{"formula": "tetragonal NaLiCuPS4", "sg": "I-4", "case": "+1.6% biaxial strain in the (001) plane", "xc": "r2SCAN+D3(BJ)", "volume per atom [Å³/atom]": 19.1}
{"formula": "tetragonal BaZn3Al", "sg": "I4mm", "xc": "HSE06", "electronic DOS in a window of about ±0.2 eV centered on the Fermi energy [states/eV per atom]": 0.481, "G_H [GPa]": 21.15, "Hill-averaged Young's modulus [GPa]": 54.69, "C11 [GPa]": 88.89, "C12 [GPa]": 6.18, "C13 [GPa]": 37.84}
{"formula": "orthorhombic Ti3NbC3N", "sg": "Amm2", "xc": "PBEsol", "bulk modulus B [GPa]": 288}
{"formula": "tetragonal B3As2Sb", "sg": "I-4m2", "case": "-1% biaxial strain in the (001) plane", "xc": "WC", "volume per atom [Å³/atom]": 14.7}